compound, case, functional, remark, result
elementary step CHNH2* + * → NH2* + CH* on Mo(321), -, RPBE//rev-vdW-DF2, -, activation energy from the adsorbed reactant 0.61 eV
the reaction Al(Me-amd)I* → AlI* + Me-amd* on Al/Sc-terminated Al3Sc(111), "Me-amd: N,N'-dimethylacetamidinate", RPBE//rev-vdW-DF2, DFT didn't follow the whole path, activation energy from the adsorbed reactant 0.74 eV
reaction CH3OH* → CH3* + OH* on Rh(111) precovered with 1.9 acac per nm², "1.57 nm² cell, acac: acetylacetonate", r2SCAN+rVV10//rev-vdW-DF2, the same calculation in rev-vdW-DF2 missed its lab check on clean surfaces' barriers; the slab's lower magnetic state isn't used, activation energy from the adsorbed reactant 1.93 eV; reverse Ea relative to isolated adsorbed products 2.06 eV; TS energy vs. gas-phase reactant 0.79 eV
the reaction Ru(cyclo[CCHCHCHCHCH])(chd)* → Ru(chd)* + cyclo[CCHCHCHCHCH]* on Ru(10-15), "chd: 1,3-cyclohexadiene", RPBE//rev-vdW-DF2, -, activation energy from the adsorbed reactant 1.06 eV